Simulation summary

Calculations on SiBr2* → SiBr* + Br* on the Si-terminated NbSi2(10-12) surface with rev-vdW-DF2 yield a d(Si–Br) at the transition state for the bond being cleaved of 2.57 Å, an imaginary frequency of the transition state (magnitude, rigid slab) of 37 cm-1, a Bader charge on the adsorbate in the transition state (net) of -0.40 e and a ZPE correction to Ea,fwd of -0.01 eV.
Calculations on tungsten silicide (WSi2) [I4/mmm, no. 139] (C11b-type, under equal biaxial tensile strains in (110), zero stress normal to the plane) with GGA-PBEsol (remark: past the first instability in r2SCAN) yield a mean in-plane Cauchy stress at a biaxial strain of 18% of 34.6 GPa.
Calculations on Hf-O bond breaking by Cl⁻(aq) in HfO2 modeled as a Hf(OH)3-OHf(OH)3 cluster (3 additional explicit waters, etchant concentration 1 mol/L, via initial coordination of the entering group to the metal) with ωB97M-V/C-PCM//B3LYP-D4 (remark: this method missed its lab check; the change with temperature is unreliable; the metal has fewer neighbors than in many solids, so may react far more easily than its film; the metal may hold too few waters; ωB97M-V's barriers on metals are below measured ones; forms with a further bridge, which can be much lower, were left out) yield a log10 of the Eyring rate constant per bond (s⁻¹) at 80 °C and 1 M etchant of 2.0.
Calculations on the reaction CH3N(CH2)CH2C(CH2)O* → CH2C(CH2)O* + CH3NCH2* on Cu(111) with r2SCAN+rVV10//rev-vdW-DF2 (remark: the same calculation in rev-vdW-DF2 missed its lab check) yield an ETS − EIS, with the adsorbed reactant as initial state of 1.27 eV.
With RPBE, we obtain for Sn-for-Co substitution at the Σ11 (113)[1-10] symmetric tilt grain boundary in cubic fluorite-type CoSi2 (0.94 nm² per solute atom) (remark: not checked against measurements) a solute binding energy at the most stable site relative to a substitutional site in bulk CoSi2, negative if bound of -0.95 eV.
Calculations on the gas-phase reaction AlMe2Cl + H2O → AlMeCl(OH) + CH4 with ωB97M(2)//PBE0-D3(BJ) (remark: not checked against measurements; the reactants first form a complex; the barrier from the reactants' complex may be much higher) yield an enthalpy of activation at 298 K (one step, relative to separated reactants) of -8.0 kJ/mol.
Calculations on the reaction Ru(acac)2(CO)2* → Ru(acac)(CO)2* + acac* on Ru(0001) (acac: acetylacetonate) with harmonic transition-state theory on r2SCAN+rVV10//rev-vdW-DF2 (remark: the same calculation in rev-vdW-DF2 missed its lab check on barriers; DFT didn't follow the whole path) yield a log10(k1/s⁻¹), forward step, T = 200 °C of 5.0, a log10(k1/s⁻¹), forward step, T = 300 °C of 6.5, a log10(k1/s⁻¹), forward step, T = 400 °C of 7.6, a log10 of the backward rate constant in site⁻¹ s⁻¹ at 300 °C and unit coverages of -7.0 and a log10 of the reaction probability per gas-surface collision at 300 °C of 0.0.
With r²SCAN, we obtain for iridium-vacancy-assisted migration of iridium-site platinum in face-centered cubic iridium (path: the lowest for long-range travel) (remark: the same calculation in PBEsol missed its lab check) a ΔVm (> 0 if the migration barrier rises under compression) of 3.6 Å3, a rate of change of the diffusion barrier with equibiaxial tensile strain in the (111) plane, lowest value over orientations of -165 meV/%, a maximum ∂Em/∂ε_biax over orientations, (111) plane, tensile strain positive of -88 meV/%, a min. dE_m/dε over orientations (uniaxial stress ∥ [100], tensile ε > 0) of -193 meV/% and a largest (most positive) strain coefficient of the migration energy among orientations, under uniaxial tension along [100] of 44 meV/%.
Calculations on the band of the torsion of OH bonded to Hf (mixed with the bend of OH bonded to two Hf; one mode per cell) at the reacting site after the step (O)2HfCl2* + H2O → (O)2HfCl(OH)* + HCl (earlier: HfCl4 binds at O-H and loses Cl as HCl, then the grafted group loses Cl as HCl to another O-H) on hydroxylated monoclinic HfO2(-111) slab carrying 2.3 bridging and 2.3 terminal OH groups per square nanometer (in-plane cell area of 1.3 nm²) with r2SCAN+rVV10 (remark: not checked against measurements; the product may have lower forms) yield an infrared intensity per cell for polarization perpendicular to the surface of 15 km/mol.
Calculations on IrBr3 [C2/m] with optB88-vdW//rev-vdW-DF2 (remark: not checked against measurements; has imaginary modes) yield a ΔEf (from solid Ir and Br₂ gas) of -0.57 eV atom⁻¹.
Calculations on monoclinic P21/c Hf0.5Zr0.5O2 with 3.12% cation-site Mg doping and 1.56% of O sites vacant for charge compensation (polar-phase (111) in-plane lattice, ε∥ = -2%, this phase in its lowest-energy epitaxial orientation, single quasirandom Zr16Hf15MgO63 supercell) with r²SCAN (remark: not checked against measurements; the monoclinic phase is strongly distorted) yield a calculated electronic band gap (counting any defect levels) of 4.43 eV.
Calculations on an O atom (bonded to 1 In, 1 Ga and 1 Zn at 1.82 to 2.05 Å) in low-density non-crystalline InGaZnO4 (mass density 5.53 g/cm³) (defect-free quenched configuration #4) with r²SCAN (remark: such values missed their lab check; a learned potential made the glass) yield an oxygen-17 quadrupolar coupling C_Q of 3.97 MHz and an EFG asymmetry parameter η of 0.82.